Calculated properties

AgHg2GaSe4 [I-42m] by r2SCAN+rVV10 -> net magnetization 0.00 Bohr magnetons per atom
GaO [No. 44] by r2SCAN -> net magnetization 0.00 Bohr magnetons per atom